Computed values

SevenNet-l3i5 (machine-learned potential) predicts that an O_{i}^0 center in Au2Sn2Zn3 in P63/mmc (42-atom supercell, referenced to the pure elements) has a defect formation energy of -1.36 eV.